DFT results

formula; space group; theory; remark; enthalpy of formation [eV per atom]; experimental value
Cs2LiAlCl6; P-3m1; DFT (LDA); doubtful: it includes the strain energy of another functional's geometry; -2.0; -
tetragonal ordered Ta5Mo0.5W0.5Co4; I4/mmm, No. 139; SevenNet-l3i5 (machine-learned potential); -; -0.2; -
tetragonal Ag4TiTe4; I-42m, No. 121; optB88-vdW; -; -0.2; -
triclinic Be4Si4SbNAs6; P1, No. 1; WC; doubtful: it includes the strain energy of another functional's geometry; -0.1; -
tetragonal AgAl2Cu2; P4/m, No. 83; SCAN+rVV10; -; -0.2; -
tetragonal Pd4Te; P-421c, No. 114; PET-OMat-S (machine-learned potential); -; -0.2; -
orthorhombic HfSe2; Pca21, No. 29; DFT-r2SCAN; -; -1.4; -
CsRbInBiI6; R3; DFT-PBEsol; -; -1.1; -
VW2Fe4Ga; Pmmm; PET-OMat-S (machine-learned potential); -; 0.0; -
monoclinic CaY3Zr2N6; C2/m, No. 12; optB88-vdW; doubtful: it includes the strain energy of another functional's geometry; -2.1; -
triclinic YSc2Hf3C5N; P1, No. 1; DFT-r2SCAN; -; -1.0; -
monoclinic Mg2Hg4S2Te3Se; Cm, No. 8; MACE-MPA-0 (machine-learned potential); -; -0.5; -
orthorhombic Ba3SrAu2O; Immm, No. 71; MACE-MPA-0 (machine-learned potential); -; -1.2; -
hexagonal Sc3Zn4SnSi; P-6, No. 174; DFT-r2SCAN; -; -0.5; -
Sr2AlGeP; P21/m; PET-OMAD-S (machine-learned potential); -; -0.7; -
black ZnP2; -; rVV10; doubtful: it includes the strain energy of another functional's geometry; -0.2; ZnP2 (phase not stated): formation enthalpy -101.7 kJ/mol (298 K, relative to white phosphorus)
cubic AuInSn; F-43m, No. 216; DFT-r2SCAN; -; -0.2; -
ScPt2Si; Cmcm; rSCAN; doubtful: it includes the strain energy of another functional's geometry; -1.2; -
monoclinic Cu2HfS2Se; C2/m, No. 12; DFT-r2SCAN; -; -1.0; -
monoclinic ordered Mg0.125Cd0.625Hg0.25Se; Cm, No. 8; DFT-PBEsol; -; -0.6; -
triclinic Ba4MnNi3As4N2; P1, No. 1; MACE-MPA-0 (machine-learned potential); -; -0.7; -
trigonal CoPbO6At; P312, No. 149; DFT-r2SCAN; -; -0.8; -
Na5HCl4; C2/m; SevenNet-0+D3(BJ) (machine-learned potential); -; -1.6; -
chalcopyrite CuBSe2; I-42d, No. 122; DFT-r2SCAN; -; -0.2; -